formula, system, theory, remark, result
α-cristobalite SiO2(101) with 4.9 single silanols per nm², "C atom (in C12H29HfN3; bonded to H, N and C) of the adsorbed product of the step O-Hf(NEt2)3* + H → O-Hf(NEt2)2(NEtCHMe)* + H2 (earlier: Hf(NEt2)4 binds at O-H and loses NEt2 as HNEt2), coverage 0.61 per nm²", r²SCAN+rVV10, the product may have lower forms, interatomic distance between bonded C and H atoms 1.09 Å; interatomic distance between bonded C and N atoms 1.38 Å; bond length d(C-C) 1.49 Å; vertical distance above the highest heavy atom of the adsorbate-free surface 2.7 Å
gaseous dimethylcadmium (CdMe2), "C atom (bonded to 3 H and Cd; one of 2 alike), free molecule", r²SCAN+rVV10, -, interatomic distance between bonded C and H atoms 1.09 Å; interatomic distance between bonded C and Cd atoms 2.11 Å